Calculated properties

[PBEsol ΔSCF on r2SCAN+rVV10 geometries] bare CoSi2(111), ending in a Si-Co-Si trilayer, Hf atom (bonded to 3 N and C, and to 3 Co and Si of the surface) of intact adsorbed HfCp(NMe2)3, coverage 0.91 per nm² (remark: not checked against measurements; partly dissociated, with a bond stretched by over 18%; less sure for a transition metal in a compound): core-level Hf 4f7/2 binding-energy shift (relative to Hf bonded to 3 N and 5 C in gaseous HfCp(NMe2)3, after adding the adsorbate-free surface's work function) = 0.76 eV